- LuScCCl2 in P2/m: HSEsol+SOC (remark: doubtful: it includes the strain energy of another functional's geometry) formation energy referenced to the R-3m phases of Lu2CCl2 and Sc2CCl2 11.93 meV atom⁻¹